{"compound": "InGaZnO4", "space_group": "P2/m", "system": "Si on Ga's site next to a vacancy of In, with its cations ordered, on the In site with 6 O neighbours at a mean 2.19 Å, net spin 2 μB at charge 0 and 1 μB at charge -1", "method": "HISS", "remark": "one charge is never the lowest (negative U); the same atoms are lower as another defect; from an extrapolated curve; such barriers missed their lab check, and real ones can be far lower", "classical capture barrier from the configuration-coordinate curves (electron capture at charge 0) [eV]": 0.21, "classical capture barrier from the configuration-coordinate curves (hole capture at charge -1) [eV]": 0.03}
{"compound": "Ge–O bond cleavage in GeH(SiH3)2-OH (a cluster model of SiGe) by HF together with H3O⁺ in aqueous solution", "system": "3 extra explicit H2O, [preassociated etchant] = 1 M, associative mechanism", "method": "ωB97M-V/SMD//B3LYP-D4", "remark": "this method missed its lab check; a structure keeps a stray imaginary mode", "electronic energy of the reactant complex relative to the separated reactants [kJ/mol]": -43.9}
{"compound": "aluminum- and vanadium-doped TiO2 anatase (1 Al and 1 V in place of titanium in 16 formula units)", "system": "stress-free Pm cell, most stable ordering found, in the frame of the ideal anatase cell with a ≤ b", "method": "GGA-PBEsol", "remark": "not checked against measurements", "lattice constant a [Å]": 3.756, "lattice constant b [Å]": 3.761, "lattice constant c [Å]": 9.510, "volume per formula unit [Å³]": 33.58, "largest deviation of a cell angle from 90° [degrees]": 0.2}
{"compound": "single Al adatom at a densely packed step edge of V(110)", "method": "RPBE", "remark": "the same calculation in r2SCAN+rVV10 missed its lab check on metal adatoms; the program warned about an electronic state", "adsorption energy at the step's foot, from the free atom (negative if bound) [eV]": -3.961}
{"compound": "o-Hf0.5Zr0.5O2(100)/a-SiO2 heterostructure", "system": "Zr atom (bonded to 6 O at 1.99 to 2.47 Å; 2.3 Å from the defect's centre; 1.5 Å into the orthorhombic Hf0.5Zr0.5O2 from the interface) at an O vacancy (charge +2; 0.4 Å into the orthorhombic Hf0.5Zr0.5O2 from the interface) in a stack", "method": "r2SCAN ΔSCF on HSE06 geometries", "remark": "atoms' shifts narrowly missed their lab check; one small model of the interface; the alloy is an ordered stand-in", "core-level Zr 3d binding-energy shift (relative to the mean line inside the orthorhombic Hf0.5Zr0.5O2 without the defect) [eV]": 0.86}
{"compound": "amorphous ZrO2 on an amorphous SiO2 substrate", "system": "Si atom (bonded to 1 H at 1.44 Å and 3 O at 1.60 to 1.64 Å; bonded to the added H; 3.0 Å into the amorphous SiO2 from the interface) at interstitial H (charge -1; 2.5 Å into the amorphous SiO2 from the interface) in a stack", "method": "PBEsol ΔSCF on HSE06 geometries", "remark": "atoms' shifts narrowly missed their lab check; one small model of the interface; the frozen core made Si's shifts 12% too large in test molecules; not converged with the cell's size", "core-level Si 2p binding-energy shift (relative to the same atom without the defect) [eV]": -0.81, "initial-state part of the Si 2p shift (relative to the same atom without the defect) [eV]": -0.90}
{"compound": "W-substituted cubic SrTiO3 (Pm-3m) ([W] = 2.1×10²¹ cm⁻³, 12.5% of Ti sites)", "system": "without spin-orbit coupling, periodic arrangement of neutral dopant atoms, undoped bulk r2SCAN cell dimensions", "method": "LAK on r2SCAN geometries", "remark": "the same calculation in HSE06 missed its lab check; the Fermi level is uncertain", "Fermi level above the valence band edge [eV]": 3.010}
{"compound": "iridium interstitial in amorphous CaMgSi2O6", "system": "in charge state 0, mean value across supercells", "method": "PBEsol on r2SCAN geometries", "remark": "not checked against measurements; a learned potential made the glass", "barrier to migrate 10 Å from its lowest site [eV]": 2.36}